Calculated properties

At the DFT (r2SCAN) level, the Hᵢ defect in cubic CaF₂ in Fm3̄m shows a Bader charge of the H atom (defect charge +1) of 0.71 e and a Bader charge of the H atom (defect charge -1) of -0.69 e.
According to LC-ωPBE-D3(BJ)/SMD//B3LYP-D4, aqueous silicon–hydrogen bond oxidation in the Si(GeH₃)(OH)₂–H cluster model of SiGe with H₂O₂ as the oxidant (3 further explicit waters, etchant at 1 mol/L, multistep oxidation) (remark: this method missed its lab check; the change with temperature is unreliable) has a log10 of the Eyring rate per bond in s⁻¹ (80 °C, 1 mol/L of etchant) of -9.9.
According to HSE06 on r²SCAN geometries, an In atom (bonded to 5 O; to 6 O without the defect; 2.64 Å from the defect) at an O vacancy holding two H (charge +2; as one H on metal and a hydroxyl; the missing O was bonded to 2 In and 1 Zn; nearest metals In at 2.0 Å, In at 2.3 Å, Zn at 2.7 Å, Ga at 3.4 Å and Ga at 3.6 Å) in amorphous InGaZnO4 (remark: such values missed their lab check, which had only other elements; a learned potential made the glass; the structure isn't a minimum in HSE06) has a quadrupole coupling C_Q of ¹¹⁵In of 342 MHz.
According to DFT (r2SCAN), an O atom (bonded to 4 In; 3.92 Å from the defect) at interstitial H (charge -1; as a hydroxyl; nearest metals In at 2.7 Å, In at 2.7 Å, In at 2.8 Å, In at 3.0 Å and In at 3.1 Å) in In₂O₃ (amorphous) (remark: such values missed their lab check; a learned potential made the glass; it may ionize in a larger cell; metals trap two of the electrons, and in HSE06 such forms are almost never as stable as charge +1) has a quadrupole coupling C_Q of ¹⁷O of 2.59 MHz and a field-gradient asymmetry η of 0.58.
At the PBEsol ΔSCF on r²SCAN+rVV10 geometries level, a surface Zn atom (bonded to 4 O; 1.3 Å below the adsorbate-free surface's top heavy atom; one of 2 alike) beside reacted HF (split into F (on Zn) and H (on O)) on hydroxylated (0001) surface of wurtzite ZnO with 5.6 bridging OH groups per nm² (coverage 0.92 per nm²) (remark: its lab check passed, but had no case like this; the slab has an unscreened polarization field; the slab's own field lowers the top's lines by roughly 0.2 eV against the substrate's; other products may be lower) shows a core-level Zn 2p3/2 binding-energy shift (relative to the substrate's own line) of 0.57 eV.
According to DD-r²SCAN, the Oᵢ defect in 4H-SiC (net spin 1 μB at charge -1 and 0 μB at charge -2, in a metastable form at charge -1) (remark: one charge is never the lowest (negative U)) has a mass-weighted displacement ΔQ between the charge states (-1/-2) of 1.46 amu^½ Å and a largest displacement of an atom between the charge states (-1/-2) of 0.22 Å.
According to r²SCAN with HSE06 band edges, the Mo_Ta defect in LiNbO3-type TaLiO₃ (remark: a further charge may be stable) has a highest stable charge of 1 e and a lowest stable charge of -2 e.
According to ωB97M-V//ωB97X-D3(BJ), the gas-phase ion-pair formation e⁻ + Mo(dmae)2 → Mo(dmae)⁺ + dmae⁻ + e⁻ (dmae: 2-dimethylaminoethoxo) (remark: not checked against measurements; a ground state's spin is unsure) has a thermochemical threshold energy at 0 K of 8.70 eV.
According to scalar-relativistic CCSD(T), an isolated pair of neutral Ca and Cd atoms (lowest electronic state found, classical scattering by the repulsive part of the potential, by centre-of-mass energy) (remark: not checked against measurements) has a momentum-transfer cross section (at 100 eV) of 4.37 Å², a momentum-transfer cross section (at 300 eV) of 2.58 Å², a momentum-transfer cross section (at 1000 eV) of 1.38 Å² and a momentum-transfer cross section (at 3000 eV) of 0.693 Å².
At the PBEsol + Boltzmann transport with a constant mean free path level, ZrPtAl in P-62c (r2SCAN structure) (remark: the same calculation in r2SCAN missed its lab check; so anisotropic that a polycrystal's value can lie far from the mean) shows an apparent carrier density from the size of the mean Hall coefficient at 295 K of 1.20 ×10²² cm⁻³ and a Hall mobility at 295 K per nm of mean free path of 2.28 cm²/(V s).
At the RPBE//rev-vdW-DF2 level, H abstraction from adsorbed SiH₃OC(CH₃)(CHC(CH₃)(O)), giving SiH₂OC(CH₃)(CHC(CH₃)(O))* + H*, on Si-terminated CoSi₂(111) (remark: the saddle is mainly another motion than the bond's breaking) shows an energy of the transition state relative to the gas-phase reactant of 0.78 eV.
According to BEEF-vdW on rescaled rev-vdW-DF2 geometries, the RhAl(110) slab with one Ag atom substituted at the Rh site 2.3 Å below its Al/Rh-terminated surface (remark: the same calculation in rev-vdW-DF2 missed its lab check on pure metals) has a substitution energy (Ag taken from solid Ag, Rh returned to solid Rh) of 2.16 eV and a segregation energy (from the like site 4.3 Å deep, negative if this site is favored) of -0.48 eV.
According to ωB97M-V/SMD//B3LYP-D4, the Si(GeH₃)₂(OH)-SiH₃/H2O etch reaction (SiGe cluster model, Si-Si bond breaking, aqueous) (3 further explicit waters, in pure water, direct path with no adduct) (remark: this method missed its lab check) has a gas-phase electronic part of the Gibbs energy barrier at 25 °C of 139.6 kJ/mol, a continuum solvation part of the Gibbs energy barrier at 25 °C of -77.4 kJ/mol, a zero-point part of the Gibbs energy barrier at 25 °C of 0.6 kJ/mol, a thermal enthalpy part of the Gibbs energy barrier at 25 °C of -0.5 kJ/mol and an entropic (-TΔS) part of the Gibbs energy barrier at 25 °C of 42.5 kJ/mol.
According to transition-state theory on r²SCAN+rVV10, the etch step *RuOCl2 + *Cl → RuOCl3(g) (the Ru is an adatom, and takes Cl from the terrace) on Ru(0001) with a terrace Cl density of 4.0 per nm² (1.01 nm² cell) (remark: not checked against measurements; the products lie above the transition state; the saddle may be that of another motion) has a log10 of the rate constant of crossing the barrier in s⁻¹ (25 °C) of 3.0, a log10 of the rate constant of crossing the barrier in s⁻¹ (250 °C) of 7.1 and a log10 of the rate constant of crossing the barrier in s⁻¹ (600 °C) of 9.3.
At the r²SCAN-D4//ωB97X-D3(BJ) level, the gas-phase dissociation AlCl(OSiMe3) → AlCl + OSiMe3 (remark: not checked against measurements) shows a bond dissociation energy at 0 K of 3.81 eV.
According to LAK ΔSCF on r²SCAN geometries, an O atom (neighbours Ga at 1.84 Å (which has 4 O), Ga at 1.90 Å (5 O), Ga at 1.91 Å (5 O); 3.94 Å from the defect) at an O vacancy holding two H (charge 0; as two H on metals; the missing O was bonded to 3 Ga; nearest metals Ga at 1.7 Å, Ga at 1.9 Å, Ga at 2.1 Å, Ga at 2.9 Å and Ga at 3.2 Å) in Ga₂O₃ (amorphous) (remark: not checked against measurements; a learned potential made the glass) has a core-level O 1s binding-energy shift (relative to its element's mean in the defect-free film) of 0.25 eV.